First-principles data

We ran r2SCAN on HSE06 geometries on a Ti substitutional on Hf paired with a Mg substitutional on Hf in monoclinic hafnium(IV) oxide (charge -1, spin 1/2, about C1 symmetry, nucleus: Ti with 7 O at 1.78 to 2.40 Å, part of the defect, 4.2 Å from the atom with the most spin) (remark: transition-metal guests' couplings missed their lab check; this charge is never the stable one; in a test radical the isotropic part was over 25% off the all-electron value) and found that its A_iso(⁴⁷Ti) is -0.01 MHz and its ⁴⁷Ti anisotropic hyperfine coupling b (A∥ = a + 2b) is -0.04 MHz.

We ran r2SCAN on niobium disilicide (NbSi2) (P6222) (C40 crystal, shear plane (11-20), shear direction [0001], cell otherwise free to relax) (remark: past the first instability in r2SCAN) and found that its change in volume when sheared to 21% strain is 1.7 %, its change in volume when sheared to 21.9% strain is 1.8 %, its change in volume when sheared to 22.8% strain is 1.8 % and its change in volume when sheared to 24.5% strain is 2.2 %.

When a vacancy of Ge in α-quartz GeO2 (P3121) (net spin 1 μB at charge -1 and 0 μB at charge -2, in a metastable form at charge -1) is calculated with r2SCAN (remark: one charge is never the lowest (negative U); from an extrapolated curve; such values missed their lab check), the ΔE_rel at q = -1, initial geometry q = -2 is 1.53 eV.

We ran rev-vdW-DF2 on the band of the C-C stretch of CH3 bonded to C (mixed with the rock of CH3 bonded to C; N-C stretch of CH2 bonded to C and N; the lower in wavenumber of 2 such; 3 modes per cell) at the reacting site after the step Ge-H* + Hf(NEtMe)4 → Ge-Hf(NEtMe)3* + HNEtMe on H–Ge(100)(2×1) with one Ge–H bond per dimer atom (in-plane cell area of 1.3 nm²) (remark: the product may have lower forms) and found that its average bond length for the stretching mode is 1.526 Å.

We ran HISS on Ge on Y's site in cubic Y2O3 (Ia-3) (on the Y site with 6 O neighbours at a mean 2.28 Å, net spin 1 μB at charge -2 and 0 μB at charge -3) (remark: such values missed their lab check) and found that its vertical photoionization energy for electron emission from charge state -3 is 1.40 eV.

When an O atom (bonded to 2 Hf at 2.10 to 2.25 Å and 2 W at 2.14 to 2.28 Å; 2.9 Å from the defect's centre; 1.7 Å into the amorphous HfO2 from the electrode's outer plane) at interstitial H (1.2 Å outside the electrode's outer plane) in a stack of W(110)/a-HfO2/W(110) stack with 6.2 extra O atoms per nm² is calculated with LAK ΔSCF on r2SCAN geometries (remark: atoms' shifts narrowly missed their lab check; one small model of the interface; the stack has a lower, rebuilt form), the O 1s chemical shift relative to the same atom in the absence of the defect is -0.20 eV.

When the gas-phase ion-pair formation e⁻ + Te(NMe2) → Te⁻ + NMe2⁺ (rearranged) + e⁻ is calculated with ωB97M-V//ωB97X-D3(BJ) (remark: not checked against measurements), the thermochemical reaction threshold ΔE(0 K) is 5.68 eV.

We ran HSE06 on a Si-on-C antisite paired with a Mg substitutional on Si in 4H-carborundum (4H polytype, charge -1, spin 1/2, on the quasi-cubic site of C and the quasi-cubic site of Si, about C3v symmetry, nucleus: C with 4 Si at 1.87 to 1.90 Å, 3.26 Å from the atom with the most spin, mean of 3 alike) and found that its A_iso(¹³C) is 14.5 MHz, its b(¹³C) (where A∥ = a + 2b) is 2.69 MHz, its net spin within the atom's Voronoi cell is 0.027 electrons, its s-orbital spin population in the atom's PAW sphere is 0.002 electrons and its p contribution to the site's PAW-sphere spin magnetisation is 0.014 electrons.